First-principles data

| compound | symmetry | method | optical absorption threshold at 10 per micron [eV] | reflectance at 589 nm [%] | refractive index at a wavelength of 589 nm | 589 nm extinction coefficient | refractive index at a wavelength of 193 nm | 193 nm extinction coefficient |
|---|---|---|---|---|---|---|---|---|
| ZrS | I41md, tetragonal | HSE03 | 0.948 | 49.21 | 3.312 | 2.737 | 2.181 | 1.765 |